Simulation summary

crystal & case & theory & remark & result \\
\hline
amorphous Ga-Zn oxide (Ga:Zn = 2:1) & defect-free, quenched sample 8 & HSE06 ΔSCF on r²SCAN geometries & such values missed their lab check; a learned potential made the glass & Δ[E$_{B}$(O 1s) − E$_{B}$(Ga 2p)] (mean binding energies, relative to crystalline β-Ga$_{2}$O$_{3}$) -0.06 eV; shift in the average binding-energy separation (O 1s minus Zn 2p) with respect to crystalline ZnO 0.00 eV \\
amorphous phase of In-Ga-Zn-O with 1:4:1 cation stoichiometry & non-defective & LAK ΔSCF on r²SCAN geometries & such values missed their lab check; a learned potential made the glass & mean over 8 quenched samples of the change in the mean E$_{B}$(O 1s) − E$_{B}$(Ga 2p) relative to crystalline β-Ga$_{2}$O$_{3}$ -0.15 eV; Δ⟨E$_{B}$(O 1s) − E$_{B}$(Ga 2p)⟩ relative to crystalline β-Ga$_{2}$O$_{3}$, minimum of 8 quenched samples -0.23 eV; Δ(mean ΔBE O 1s − Ga 2p) vs crystalline β-Ga$_{2}$O$_{3}$, highest among 8 quenched samples -0.07 eV; 1 × standard deviation of the change in the average binding-energy difference, O 1s minus Ga 2p, over 8 melt-quenched models 0.06 eV; Δ⟨BE(O 1s) − BE(In 3d)⟩ vs crystalline In$_{2}$O$_{3}$, mean of 8 quenched samples 0.26 eV; lowest shift among 8 quenched samples in the mean O 1s minus In 3d binding-energy difference, referenced to crystalline In$_{2}$O$_{3}$ 0.11 eV \\